First-principles data

According to DFT (r2SCAN), ordered Mg$_{0.5}$Cd$_{0.5}$O (space group P3m1) has a hole effective mass (harmonic mean over directions) of 0.860 m₀.
According to DFT (r2SCAN), Hf2Sn2S5O3 (space group Cm) (remark: doubtful) has a hole effective mass (harmonic mean over directions) of 1.013 m₀.
According to DFT (r2SCAN), Pb$_6$S$_3$SeTe$_2$ (space group P2/m) (remark: doubtful) has a hole effective mass (harmonic mean over directions) of 0.132 m₀.
At the DFT-PBEsol level, ordered AlP$_{0.5}$As$_{0.5}$ (space group R3m) shows a hole effective mass (harmonic mean over directions) of 0.277 m₀, a Hill shear modulus of 42.28 GPa, a VRH Young's modulus of 107.7 GPa, an elastic modulus C$_{11}$ of 143.8 GPa and an elastic modulus C$_{12}$ of 51.38 GPa.
According to DFT-PBEsol, Zr$_5$HfN$_6$O$_3$ (space group Cm) has a hole effective mass (harmonic mean over directions) of 1.100 m₀ and an E$_{mix}$ (ref. Hf$_2$N$_2$O and Zr$_2$N$_2$O, both Cm) of 3.23 meV atom⁻¹.
According to GLLB-SC, a free-standing 2D crystal of Sb$_2$O$_2$BrI (space group P4mm) (number of layers: 2) (remark: doubtful) has a hole effective mass (harmonic mean over directions) of 0.706 m₀.
According to DFT-PBE, Zr2TiSiO8 (space group I-4m2) has a hole effective mass (harmonic mean over directions) of 4.285 m₀, a Hill shear modulus of 71.43 GPa, a VRH Young's modulus of 190.9 GPa, an elastic modulus C$_{11}$ of 335.5 GPa, an elastic modulus C$_{12}$ of 81.91 GPa and an elastic modulus C$_{13}$ of 134.7 GPa.
At the DFT-PBEsol level, ScIn3Ga4N8 (space group P1) shows a hole effective mass (harmonic mean over directions) of 0.447 m₀ and an E$_{mix}$ (ref. InGaN$_2$ and ScGaN$_2$, both Cm) of 4.687 meV atom⁻¹.
At the DFT (LDA) level, SiGe$_3$S$_4$Se$_4$ (space group P1) (remark: doubtful) shows a hole effective mass (harmonic mean over directions) of 0.555 m₀.
According to PBE+D3(BJ), a free-standing 2D crystal of Ti$_2$CO$_2$ (space group I$\bar{4}$m2) (1L) has a hole effective mass (harmonic mean over directions) of 5.046 m₀.
According to DFT-PBE, GaSc$_2$InO$_6$ (space group R3) (remark: doubtful) has a hole effective mass (harmonic mean over directions) of 2.155 m₀.
According to r²SCAN+D3(BJ), ordered InSe$_{0.75}$S$_{0.25}$ (space group Cm) has a hole effective mass (harmonic mean over directions) of 0.257 m₀.
At the PW91+U level, Cu$_3$AgO$_2$ (space group R$\bar{3}$m) shows a hole effective mass (harmonic mean over directions) of 0.725 m₀.
According to DFT-PBEsol, GeHfSiO6 (space group P2) (remark: doubtful) has a hole effective mass (harmonic mean over directions) of 2.574 m₀.
According to DFT-PBE, PbZrSr$_2$O$_6$ (space group Fm$\bar{3}$m) (remark: doubtful) has a hole effective mass (harmonic mean over directions) of 1.300 m₀.
At the DFT-PBEsol level, a free-standing 2D crystal of ordered Hf$_{0.75}$Zr$_{0.25}$S$_2$ shows a hole effective mass (harmonic mean over directions) of 0.246 m₀.
At the DFT (r2SCAN) level, GaInSc$_2$Si$_4$O$_{14}$ (space group C2) shows a hole effective mass (harmonic mean over directions) of 2.401 m₀.
According to DFT (LDA), ZnSiN2 (space group P3m1) has a hole effective mass (harmonic mean over directions) of 0.733 m₀.
At the DFT-PBEsol level, Pb$_6$SSe$_2$Te$_3$ (space group C2/m) (remark: doubtful) shows a hole effective mass (harmonic mean over directions) of 0.102 m₀.
According to DFT (LDA), YLaO$_2$I$_2$ (space group Imma) (remark: doubtful) has a hole effective mass (harmonic mean over directions) of 0.585 m₀.
At the DFT-PBEsol level, Cs2FI (space group P4/mbm) shows a hole effective mass (harmonic mean over directions) of 0.730 m₀, a Hill shear modulus of 6.21 GPa, a VRH Young's modulus of 16.01 GPa, an elastic modulus C$_{11}$ of 19.44 GPa and an elastic modulus C$_{12}$ of 8.00 GPa.
At the revPBE+D3(BJ) level, a free-standing 2D crystal of BiSbSe$_3$ (space group C2/m) (number of layers: 2) shows a hole effective mass (harmonic mean over directions) of 2.066 m₀.
According to DFT-PBE, NbLuO$_4$ (space group P2/c) has a hole effective mass (harmonic mean over directions) of 1.764 m₀.
According to PBE+D3(BJ), a free-standing 2D crystal of rhombohedral MoS$_2$ (number of layers: 3) has a hole effective mass (harmonic mean over directions) of 0.754 m₀.